Simulation summary

Compound & Space group & Functional & Remark & Result \\
\hline
Li$_4$VCl$_6$F & F$\bar{4}$3m, no. 216 & r2SCAN+U & the magnetic order is undecided & maximum atomic magnetic moment μ$_{max}$ 1.76 Bohr magnetons; saturation magnetization 0.09 T; lowest energy among non-FM spin configurations, referenced to FM 0.0 meV per magnetic atom \\
TlSnS$_2$ & R$\bar{3}$m, no. 166 & DFT (r2SCAN) & - & net magnetic moment μ 0.00 Bohr magnetons per atom \\
Na$_3$BO$_3$ & P2$_1$/m, no. 11 & DFT (r2SCAN) & - & ΔH$_f$ -2.10 eV atom⁻¹ \\
Li$_4$Fe$_3$O$_7$ & C2/m, no. 12 & r2SCAN+U & - & ΔH$_f$ -1.87 eV atom⁻¹ \\